First-principles data

5-layer stack of MoS2 in AbA CaC AcA BaB AbA stacking, stacking listed bottom to top, anions in uppercase by optB86b-vdW (remark: not checked against measurements) => valence band maximum relative to the vacuum above -5.460 eV, conduction band minimum relative to the vacuum above -4.498 eV
5-layer stack of H-MoTe2 in AbA CaC AbA CaC AbA stacking, stacking listed bottom to top, anions in uppercase by rev-vdW-DF2 with spin-orbit coupling (remark: not checked against measurements) => valence band maximum relative to the vacuum above (at K) -4.944 eV, share of the valence band maximum on layer 1 from the bottom 26 %, share of the valence band maximum on layer 2 from the bottom 2 %, share of the valence band maximum on layer 3 from the bottom 44 %, share of the valence band maximum on layer 4 from the bottom 2 %, share of the valence band maximum on layer 5 from the bottom 26 %
3-layer stack of BN in Ab Bc Cb stacking, stacking listed bottom to top, anions in uppercase by r²SCAN+rVV10 (remark: not checked against measurements) => valence band maximum relative to the vacuum above (at K) -5.973 eV, share of the valence band maximum on layer 1 from the bottom 100 %, share of the valence band maximum on layer 2 from the bottom 0.00 %, share of the valence band maximum on layer 3 from the bottom 0.00 %, conduction band minimum relative to the vacuum above (at M) -1.127 eV, share of the conduction band minimum on layer 1 from the bottom 16 %
van der Waals stack of 5 WS2 sheets in the order AbA, CaC, AcA, CbC, BcB, stacking listed bottom to top, anions in uppercase by rev-vdW-DF2 (remark: not checked against measurements) => valence band maximum relative to the vacuum above -5.399 eV, conduction band minimum relative to the vacuum above -4.335 eV